orthorhombic Zn2NI (Pnma), (100) slab, slab thickness = 9.5 Å
functional: HISS
theoretical smallest direct gap: 2.882 eV

cubic ThS2 (Fm-3m), (111) slab, slab thickness = 11.4 Å
functional: EV93
theoretical smallest direct gap: 2.915 eV

RaTe, (110) film, about 13 Å thick, with Sr for the outermost Ra
functional: HSE06 hybrid DFT
theoretical smallest direct gap: 2.013 eV

orthorhombic Cd2SnO4 (Pbam)
functional: HSE06 hybrid DFT
theoretical smallest direct gap: 2.110 eV